DFT results

reaction Ir(acac)2* → Ir(CH3C(O)CHC(CH2)O)(acac)* + H* on Al/Ir-terminated IrAl(110), acac: acetylacetonate by RPBE//rev-vdW-DF2 (remark: this method puts whole depositions too far uphill) => ΔE of reaction with adsorbates at infinite separation -1.01 eV
the reaction Si2H6* → 2 SiH3* on Si-terminated Mo3Si(110) by rev-vdW-DF2 (remark: not checked against measurements; an adsorbate has partly split) => ΔE of reaction with adsorbates at infinite separation -0.74 eV
amorphous SiO2 with 4.1 OH per nm², reaction Mo(CO)6 → Mo(CO)5* + CO at a full inhibitor layer of trimethoxy(phenyl)silane (bound by SiPh(OMe)3 + H* → SiC8H11O2* + CH4O; 2.1 per nm²), 1.45 nm² cell by HSE06-D3(BJ)//r2SCAN+rVV10 (remark: not checked against measurements; one patch of a glass that a learned potential made; the slab has a lower form) => ΔE_rxn (separated reactants → adsorbed products) 1.35 eV, reaction energy including product desorption, relative to the separated reactants 0.75 eV
Rh(111) with 4.0×10¹⁴ Cl/cm² on its terrace, etch step *RhCl2 + *Cl → RhCl3(g) (the Rh is an adatom, and takes Cl from the terrace), in-plane supercell area: 0.99 nm2 by r2SCAN+rVV10 (remark: not checked against measurements; r2SCAN+rVV10's magnetism here may be an artefact; the open-shell product is less sure) => energy of reaction with the products at infinite separation 5.16 eV, energy to desorb the gaseous product 4.91 eV
a-Al2O3 slab with 7.2 surface OH per nm², reaction Mo(CO)6 → Mo(CO)5* + CO at a full inhibitor layer of hexafluoroacetylacetone (enol) (bound by Hhfac + OH* → C5HO2F6* + H2O; 2.7 per nm²), less one molecule per cell,, 1.11 nm² periodic slab model by HSE06-D3(BJ)//r2SCAN+rVV10 (remark: not checked against measurements; one patch of a glass that a learned potential made; the slab has a lower form) => ΔE_rxn (separated reactants → adsorbed products) 1.33 eV, reaction energy including product desorption, relative to the separated reactants 1.06 eV
the reaction CHNH* → CNH* + H* on Mo/N-terminated β-Mo2N(001) by RPBE//rev-vdW-DF2 (remark: not checked against measurements; the program warned about an electronic state) => ΔE of reaction with adsorbates at infinite separation 0.12 eV
the reaction Ti(N(CH3)2)3(Cp)* → Ti(N(CH3)2)2(Cp)* + N(CH3)2* on N/Ti-terminated TiN(100) by RPBE//rev-vdW-DF2 (remark: this method puts whole depositions too far uphill) => ΔE of reaction with adsorbates at infinite separation -0.38 eV
amorphous Si3N4 with 4.3×10¹⁴ cm⁻² NH2 and 4.3×10¹⁴ cm⁻² NH, reaction N-H* + Hf(NMe2)4 → N-Hf(NMe2)3* + HNMe2 (Hf(NMe2)4 = tetrakis(dimethylamido)hafnium) at a full inhibitor layer of butanoic acid (bound by nPrCOOH + NH2* → C4H7O2* + NH3; 4.3 per nm²), less one molecule per cell,, 1.16 nm² periodic slab model by HSE06-D3(BJ)//r2SCAN+rVV10 (remark: not checked against measurements; its edge-sharing tetrahedra may be unusually reactive; one patch of a glass that a learned potential made; the separated products may be too high; the slab has a lower form) => reaction energy including product desorption, relative to the separated reactants 1.14 eV
CH2N_ad → CH2_ad + N_ad on IrSi (011) (Si-terminated, axes b < a < c) by optB88-vdW//rev-vdW-DF2 (remark: not checked against measurements) => ΔE of reaction with adsorbates at infinite separation 0.87 eV
surface reaction SiH3Cl_ads → SiH2Cl_ads + H_ads on single-crystal Mo(110) by rev-vdW-DF2 (remark: not checked against measurements) => ΔE of reaction with adsorbates at infinite separation -0.40 eV
elementary step CH3C(O)CHC(CH2)O* + O* → CH2C(O)CHC(CH2)O* + OH* on Ru(10-11) by rev-vdW-DF2 (remark: not checked against measurements) => ΔE of reaction with adsorbates at infinite separation 0.09 eV
reaction SiH3SiH* → SiH3* + SiH* on Si/Ti-terminated C54-TiSi2(131) (axes a < b < c) by optB88-vdW//rev-vdW-DF2 (remark: not checked against measurements; an adsorbate has partly split) => ΔE of reaction with adsorbates at infinite separation -0.67 eV